First-principles data

| formula | symmetry | functional | formation energy referenced to the F-43m phases of TiPtGe and TiPdGe [meV atom⁻¹] |
|---|---|---|---|
| Ti4PdPt3Ge4 | P-43m | rev-vdW-DF2 | 0.823 |